{"formula": "a Si vacancy near the interface of SiO2 on 4H-SiC(11-20)", "case": "5.3 Å into the 4H-SiC from interface 2, at a site bonded to 4 C", "xc": "hybrid DFT (HSE06)", "remark": "one site in one model; one charge is only metastable; this method missed its lab check", "vertical -3 → -4 trap level referenced to the VBM of 4H-SiC [eV]": 3.74, "E_relax after vertical transition (-3 → -4) [eV]": 0.43, "vertical -4 → -3 trap level referenced to the VBM of 4H-SiC [eV]": 2.92, "E_relax after vertical transition (-4 → -3) [eV]": 0.39, "configuration coordinate displacement ΔQ for the -3/-4 transition [amu^½ Å]": 0.9}